Computed values

Crystal; Symmetry; System; Functional; Result
spinel silicon nitride; -; +0.8% uniaxial strain along [110]; r2SCAN; "hole mass (harmonic mean over directions) 0.746 m_e; energy relative to the unstrained cell 1.083 meV/atom; uniaxial stress, positive in tension 5.242 GPa"
monoclinic intermetallic LuAg₅; C2/m; -; PBEsol; energy of formation -0.14 eV per atom
tetragonal intermetallic PdNi₂In; P4/mmm; -; PBEsol; "density of states within about 0.2 eV of the Fermi level 1.015 states/eV per atom; mean Fermi velocity 2.484 10⁵ m/s; spin polarisation near the Fermi level -43.26 %; largest spin moment on one atom 0.280 μB"
orthorhombic cobalt oxide Co₂O; Pnnm; -; PBEsol; "density 7.588 g/cm³; mean distance to the nearest neighbour 1.877 Å; lattice constant a 4.604 Å; lattice constant b 4.879 Å; lattice constant c 2.608 Å; mean distance from the O site to its 6 nearest neighbours 1.980 Å"